First-principles data

Li47MoO24 (Pm) by DFT-r2SCAN => largest atomic moment 2.12 μB, magnetisation 0.00 T, lead of parallel spins over the best other order -2 meV per magnetic atom